Computed values

Q: What does Stillinger-Weber (force field) give for a 2D slab of Mo3SSe2Te3?
A: The mixing energy relative to isostructural MoSTe and MoSeTe sheets is 2.294 meV per atom.

Q: What does PET-MAD-S 1.6 (machine-learned potential) give for a 2D slab of Mo2SSeTe2 (remark: doubtful: the cell and its end members may not have kept one structure)?
A: The mixing energy relative to isostructural MoSTe and MoSeTe sheets is -4.137 meV per atom.